ωB97M-V/SMD//B3LYP-D4 predicts that the aqueous cleavage of the Si-Si bond of SiF3-SiH2OH (a cluster model of silicon) by HF2⁻ (3 further explicit waters, etchant at 1 mol/L, associative path) (remark: this method missed its lab check) has an in vacuo electronic energy contribution to the free energy of activation at 25 °C of 68.6 kJ/mol, an implicit solvation contribution to the free energy barrier at 25 °C of -19.0 kJ/mol, a zero-point vibrational energy (ZPVE) contribution to the Gibbs energy of activation at 25 °C of 0.3 kJ/mol, a thermal enthalpy component of the free energy barrier at 25 °C of -0.3 kJ/mol and a ΔG‡ − ΔH‡ at 25 °C (entropic term, −TΔS‡) of -0.3 kJ/mol.